Simulation summary

rev-vdW-DF2//r2SCAN+rVV10 gives the removal of one surface atom as NH3(g) on GaN(10-10):NH2,H (one NH2 per top Ga, one H per top N) + 8.1 HF nm⁻² (0.99 nm² cell) (remark: not checked against measurements; an upper bound) a minimum removal energy over the sites sampled, any ligands coming from the surface of 0.57 eV. PBEsol on HSE06 geometries gives the H–N complex (H_i–N_As) in GaAs (charge 0, spin 1/2, about C3v symmetry, nucleus: Ga with 4 As at 2.44 to 2.45 Å, 3.9 Å from the atom with the most spin, mean of 3 alike) a spin-up minus spin-down electron count in the atom's Voronoi cell of 0.025 electrons. r²SCAN gives a Ga atom (bonded to 5 O; 3.98 Å from the defect) at an O vacancy holding one H (charge +1; as H on metal; the missing O was bonded to 1 In, 1 Ga and 1 Zn; nearest metals Ga at 1.9 Å, In at 2.1 Å, Zn at 2.2 Å, Ga at 3.5 Å and Zn at 3.6 Å) in amorphous In-Ga-Zn-O (In:Ga:Zn = 1:4:1) (remark: such values missed their lab check; a learned potential made the glass; the sign means little, as η is near 1) a ⁷¹Ga QCC (C_Q) of -18.4 MHz and a η (EFG) of 0.96. r2SCAN ΔSCF on HSE06 geometries predicts that a Hf atom (bonded to 5 O at 1.95 to 2.12 Å; 4.5 Å from the defect's centre; 1.3 Å into the amorphous HfO2 from the interface) at an O vacancy with added H (charge +3; 0.9 Å into the amorphous HfO2 from the interface) in a stack of amorphous HfO2 on amorphous SiO2 (remark: atoms' shifts narrowly missed their lab check; one small model of the interface; includes a wider rearrangement of the stack; atoms move off their sites; the passivant doesn't stay bonded at the defect; the frozen core made Hf's shifts 21% too large in test molecules) has a Hf 4f BE shift vs. the same atom without the defect of 1.14 eV. vdW-DF2 predicts that MoCl5 adsorbed on bare Pd(111) (coverage 0.95 per nm², intact) has a shortest Mo(adsorbate)-Pd(surface) bond length of 2.58 angstrom. r2SCAN+rVV10 gives (001)-oriented polar orthorhombic Hf0.5Zr0.5O2 (space group Pca2_1) between short-circuited titanium-terminated TiN(111) electrodes (8 cation planes thick, ordered alloy, rock-salt TiN strained to fit the film, abrupt single-domain model, polarization counted from cubic fluorite, with La in place of all the outermost cations and 1/2 O removed for each outermost cation at its top interface, polarized away from the top interface) (remark: not checked against measurements; the film became distorted at an interface) a polarization along the film normal for the mid-film structure at zero electric field, with respect to cubic fluorite of 41.1 μC/cm², a D (mid-film) of 37.4 μC/cm², a strain normal to the interface at the film's mid-thickness, taking bulk with the same in-plane lattice as zero of 0.4 % and a bulk value of the average out-of-plane cation–anion polar shift of 0.29 angstrom. CCSD(T) with measured sublimation enthalpies and rev-vdW-DF2's formation energy of the solid predicts that the reaction MoH2Cp2(g) + Si2H6(g) → MoSi2(s) + 2 CpH(g) + 3 H2(g) has a change in enthalpy on reaction, ΔH, at 298 K of -2.21 eV. r2SCAN+rVV10 gives a loss peak (mostly the antisymmetric C-H stretch of CH3 bonded to N) in the infrared difference spectrum (after less before, reacting groups only, field normal to the surface, 20 cm-1 line width) of the step O-H* + (O)2Hf(C5H5)(NMe2)* → (O)3Hf(C5H5)* + HNMe2 (earlier: HfCp(NMe2)3 binds at O-H and loses NMe2 as HNMe2, then the grafted group loses NMe2 as HNMe2 to another O-H) on amorphous SiO2 slab bearing 4.1 OH per square nanometer of surface (1.5 nm² cell) (remark: not checked against measurements; one small patch, and a learned potential made the glass; the product may have lower forms) a lost infrared intensity, normalised to one cell and quoted for a single line of matching height of 28 km/mol. r2SCAN+rVV10 predicts that the band of the antisymmetric deformation of CH3 bonded to C (mixed with the scissor of CH2 bonded to C and N; 4 modes per cell) at the reacting site before the step O-H* + O-SiH2(NEt2)* → (O)2SiH2* + HNEt2 (earlier: SiH2(NEt2)2 binds at O-H and loses NEt2 as HNEt2) on amorphous InGaZnO4 with 6.9 OH per nm² (1.2 nm² cell) (remark: such values missed their lab check in r2SCAN+rVV10; one small patch, and a learned potential made the glass) has an intensity-weighted mean harmonic frequency of 1476 cm^-1 and a harmonic band position after H → D exchange of 1064 cm^-1. HSE06 on r2SCAN+rVV10 geometries predicts that layered hexagonal phase of AlN containing lithium at 12.5% and phosphorus at 12.5% of the cation sites, constrained to stay flat (stress-free, one quasi-random Al36Li6P6N48 cell) (remark: not checked against measurements) has a valence band edge relative to the wurtzite VBM, with levels aligned at the anions of 0.28 eV and a shift of the conduction band minimum from its wurtzite-phase value, referenced to the anions of 0.06 eV. LAK on r2SCAN geometries gives an O atom (bonded to 2 In and 1 Ga at 1.86 to 2.26 Å) in amorphous indium gallium oxide with an atomic In:Ga ratio of 1:5 (defect-free, quenched sample 3) (remark: such values missed their lab check; a learned potential made the glass) a ¹⁷O quadrupole coupling constant (C_Q) of 3.68 MHz. DD-r2SCAN predicts that a Zn vacancy (V_Zn) in ZnTe (in its lowest form at each charge) (remark: not checked against measurements) has a ΔV_rel (q = -2, EF = EV) of -16.5 Å3, a trace of the relaxation volume tensor for q = -2, EF at the CBM of -50.3 Å3, a slope of defect formation energy vs. (001) biaxial tensile strain, charge state -2, Fermi level at VBM of 48 meV/% and a strain coefficient of the formation energy for uniaxial stress along [110], tension positive, charge state q = -2, EF = VBM of 24 meV/%. ωB97X-D3(BJ) predicts that the gas-phase abstraction RhH(CO)4 + NH2 → Rh(CO)4 + NH3 has a length of the first reactant's rhodium–hydrogen bond undergoing reaction of 1.58 angstrom, a Rh-H Mayer BO (reacting bond, reactant 1) of 0.78 and a q(Rh) (Hirshfeld, reactant 1) of 0.16 e. transition-state theory on RPBE with r2SCAN+rVV10's prefactor predicts that isolated Bi(ads) at step B (triangular microfacet) of Au(111) (remark: the same calculation in r2SCAN+rVV10 missed its lab check on barriers; only a scale, as the barrier is under 3 kT) has a terrace diffusion hop rate per path at 100 °C of 1.2e+11 s⁻¹, a terrace diffusion hop rate per path at 250 °C of 2.6e+11 s⁻¹ and a terrace diffusion hop rate per path at 400 °C of 3.9e+11 s⁻¹. r2SCAN ΔSCF on r2SCAN+rVV10 geometries predicts that a C atom (bonded to 3 H and O) of intact adsorbed MeOH on (111)-oriented bixbyite In2O3 with a bare surface (coverage 0.56 per nm²) has a C 1s binding energy (referenced to the vacuum level of the adsorbate-free surface, calibrated to one measured line) of 291.99 eV. PBEsol ΔSCF on r2SCAN+rVV10 geometries predicts that a Ru atom (in a molecule with no bond to the surface; bonded to 10 C) of intact adsorbed Ru(EtCp)2 on clean MgO(100) (coverage 0.71 per nm²) (remark: its lab check passed, but had no case like this; its calibration, in a metal, may not carry over; less sure for a transition metal in a compound) has a Ru 3d5/2 binding energy (referenced to the vacuum level of the adsorbate-free surface, calibrated to one measured line) of 284.76 eV.